Relaxed structures from a DFT study of the gas-phase oxidative addition Ir(CH2CHCH2)(CO)2 + CH3OH → IrH(CH2CHCH2)(CH3O)(CO)2

They can include metastable forms and fragments. Learned potentials proposed many of the starting structures.

A free molecule (6 C, 9 H, 1 Ir and 3 O atoms, singlet), relaxed in ωB97X-D3(BJ):
19
pbc="F F F"
Ir -0.272 0.047 0.661
C 1.468 0.946 -0.247
H 2.342 1.242 0.339
H 1.665 0.284 -1.095
C 0.407 1.912 -0.366
H 0.456 2.802 0.276
C -0.823 1.615 -0.962
H -1.645 2.327 -0.847
H -0.889 0.886 -1.773
C 0.413 -2.288 -1.025
H 1.494 -2.168 -0.804
H 0.323 -2.756 -2.023
H 0.008 -3.006 -0.282
O -0.277 -1.069 -1.038
C -1.97 -0.805 1.017
O -2.95 -1.356 1.179
C -0.182 0.987 2.29
O -0.093 1.519 3.296
H 0.526 -1.122 1.406
